Within DFT-PBEsol, Sr2ErPt4Si3 [P-4m2] ((001) in-plane biaxial strain of -2%) is found to have a cell parameter a of 4.212 Å, a c of 10.83 Å, a theoretical density of 10.43 g/cc, an average nearest-neighbour interatomic distance of 2.635 Å, a minimum first-shell coordination distance d_min of Si of 2.400 Å and a first-shell Si bond distance (max.) of 2.978 Å. Within DFT-PBEsol, Au4AgCuAl2 [R-3m] (shear strain of +6.75% between the [11-20] and [1-100] directions) is found to have a computed band gap of 0.00 eV.